DFT results

With TASK, we obtain for a Si dangling bond (backed by three Si, a centre of the Pb family) near the interface of SiO₂ on Si(111), model 2 (in the silicon, 1.6 Å away from interface 1) (remark: one site in one model; one charge is only metastable; the same calculation in HSE06 failed its lab check) a transition level above valence band of Si (+1/0) of -0.31 eV.